Task: estimate the transition-state theory on HSE06-D3(BJ)//r²SCAN+rVV10 result for the reaction H* + Cl* → HCl(g) (recombinative desorption) at the two atoms of one dimer (Ge-H and Sn-Cl) on Ge(001) 2×1 surface without co-adsorbates (2.56 nm² cell) (remark: r2SCAN+rVV10 missed its lab check on barriers; the products lie above the transition state; the reference surface relaxed to a lower form).
Answer: log10 of the rate constant of crossing the barrier in s⁻¹ (300 °C) -0.6, log10 of the rate constant of crossing the barrier in s⁻¹ (400 °C) 1.5 and log10 of the rate constant of crossing the barrier in s⁻¹ (500 °C) 3.0

Q: What does ωB97M-V//r²SCAN+rVV10 give for an inhibitor layer of (3-aminopropyl)triethoxysilane (bound by APTES + H* → SiC7H18NO2* + C2H6O) on amorphous SiO2 surface bearing 4.1 OH groups per nm² (1.45 nm² cell) (remark: r2SCAN+rVV10 missed its lab check on layers' densities and losses; one patch of a glass that a learned potential made; the slab has a lower form)?
A: The reaction energy per added molecule (from 0 to 0.7 per nm²) is -1.33 eV, the reaction energy per added molecule (from 0.7 to 1.4 per nm²) is -1.43 eV and the reaction energy per added molecule (from 1.4 to 2.1 per nm²) is -0.38 eV.

Task: estimate the LAK on r²SCAN geometries result for Cl-doped β-Ga2O3 (C2/m, 1.67% of O sites substituted, 9.5×10²⁰ cm⁻³) (periodic array of neutral dopants, site beside 3 Ga (1 of them tetrahedral), at the undoped r2SCAN lattice, no spin-orbit coupling) (remark: not checked against measurements).
Answer: dopant scattering potential for electrons (rms matrix element times cell volume, between states 0.67 Å⁻¹ apart and 1.19 eV from the band edge) 33 eV Å³

Task: estimate the r²SCAN result for vacant O site in amorphous In–Ga–Zn oxide (In:Ga:Zn = 3:1:2) (168-atom sample no. 5) (remark: a learned potential made the glass; not checked against measurements; the RPA puts such levels lower in energy).
Answer: transition level below conduction band (+2/0, between each charge's most stable site) -0.42 eV

Task: estimate the r²SCAN result for SiGe (F-43m) with 6.25% of the Si atoms replaced by Sb (1.5×10²¹ cm⁻³) (ordered alloy, periodic array of neutral dopants, at the undoped r2SCAN lattice, no spin-orbit coupling) (remark: not checked against measurements).
Answer: shift of the valence band edge on doping (aligned at the host's cores) -0.079 eV, spectral weight kept by the valence band edge 98 %, share of the valence band edge on Sb 5.6 %, shift of the conduction band edge on doping (aligned at the host's cores) -0.105 eV, spectral weight kept by the conduction band edge 97 % and share of the conduction band edge on Sb 8.3 %

Task: estimate the RPBE//rev-vdW-DF2 result for Ta(CH3)Cl* → TaCl* + CH3* on Si-terminated TaSi2(10-12).
Answer: activation barrier from the adsorbed reactant 0.43 eV

Task: estimate the r²SCAN result for HfAs2 (Pnma) (r2SCAN structure, axes b < a < c).
Answer: ballistic conductance per area (across the (111) plane) 0.0781 ×10¹⁵ S/m²

Q: What does r²SCAN+rVV10 give for P21/c-phase HfO2 with an uncompensated oxygen-vacancy concentration of 1.56% of oxygen sites (clamped to the polar phase's (001) plane at +2% biaxial strain, in its own lowest orientation, Hf32O63 cell)?
A: The effective coordination number of Hf is 6.6, the mean bond length of Hf is 2.122 Å, the effective coordination number of O is 3.4 and the mean bond length of O is 2.124 Å.

Q: What does HSE06 (partly with r²SCAN force constants) + T-matrix and Boltzmann transport give for lanthanum on the indium site (LaIn) in cubic InP (F-43m) (neutral, 1e20 defects/cm³) (remark: the same calculation in r2SCAN missed its lab check; from a small supercell, whose images affect the defect strongly)?
A: The lattice thermal conductivity at 300 K (with only the defect's mass change) is 60.5 W/(m K) and the lattice thermal conductivity at 300 K (with only the defect's force-constant change) is 24.2 W/(m K).

Task: estimate the r²SCAN result for a metal with a share of the trapped electrons at interstitial H (charge -1; with two electrons trapped on metals) in amorphous mixed oxide of indium, gallium and zinc in the atomic proportions 3:1:1 (remark: such values missed their lab check; a learned potential made the glass; most sites may ionize in a larger cell; some sites include a lasting rearrangement of the glass; most sites are probably less stable than at charge +1).
Answer: size of the quadrupole coupling C_Q of ⁷¹Ga (mean over 5 sites where that is Ga) 22.7 MHz, size of the quadrupole coupling C_Q of ⁷¹Ga (lowest of 5 sites where that is Ga) 11.9 MHz, size of the quadrupole coupling C_Q of ⁷¹Ga (highest of 5 sites where that is Ga) 38.4 MHz and scatter (1σ) of the size of the quadrupole coupling C_Q of ⁷¹Ga (over 5 sites where that is Ga) 11.0 MHz

Q: What does harmonic transition-state theory on optB88-vdW//rev-vdW-DF2 give for the dissociation of adsorbed CNH into adsorbed CN and H on the Al/Ir-terminated IrAl(110) surface (remark: the same calculation in rev-vdW-DF2 missed its lab check on barriers)?
A: The log10 of the forward rate constant in s⁻¹ (200 °C) is 3.1, the log10 of the forward rate constant in s⁻¹ (300 °C) is 4.7, the log10 of the forward rate constant in s⁻¹ (400 °C) is 5.8 and the log10 of the backward rate constant in s⁻¹ (300 °C, per site at unit coverages) is 4.3.

Q: What does rev-vdW-DF2 give for an ordered monolayer of the phosphonic acid C6H7O3P (R-PO(OH)2 → RPO3H* + H*, R = phenyl, H* on a surface anion) on clean α-Al2O3(0001) surface (remark: this kind of calculation missed its lab check; at one density or more, protons moved, so the layer isn't quite the equation's product; at one density or more, includes a rearrangement of the surface)?
A: The packing density with the lowest energy per molecule (out of 2.56, 3.41 and 5.11) is 2.56 molecules/nm².